Calculated properties

Calculations on the aluminum arsenide (100) [F-43m]/PZT 50/50 (110) [I4mm] [perovskite (100)] interface with r²SCAN+rVV10 yield a work of separation per unit area of 1.77 J/m^2, a shortest nearest-neighbour distance across the interface of 1.83 Å and an interface dipole of 2.17 eV.